Crystal & Space group & Theory & Result \\
\hline
HfTaV$_{2}$Ge$_{2}$ & P4mm & SG4 & density of electronic states g(E) within roughly 0.2 eV on either side of the Fermi level 0.405 states/eV per atom \\
HfTi$_{5}$Mo$_{2}$Ga$_{4}$ & C2/m & DFT-r2SCAN & density of electronic states g(E) within roughly 0.4 eV on either side of the Fermi level 0.523 states/eV per atom \\